Simulation summary

| Crystal | Symmetry | System | Method | Remark | Result |
|---|---|---|---|---|---|
| BaZrO₃ | Imma | Bi-on-Zr substitution (Bi_Zr), 1 in 8 | MACE-MPA-0 (machine-learned potential) | - | substitution energy E_sub 7.3 eV |
| CoNiCu4 | Cm | - | MACE-MPA-0 (machine-learned potential) | - | E_form 0.1 eV per atom |
| Mg3MnN3 | P3 | neutral Mg-on-Mn antisite, 42-atom cell | N12-SX | - | computed widest band gap in the vicinity of the Fermi level 1.613 eV; computed energy of the lowest unoccupied state relative to the highest occupied state 0.000 eV; cell spin magnetic moment 1 μ_B; maximum site-projected spin moment 1.717 μ_B |
| PtZn₃ | - | (100)-oriented film, about 8 Å thick, with Pd for the outermost Pt | DFT (PBEsol) | doubtful | work function 4.6 eV |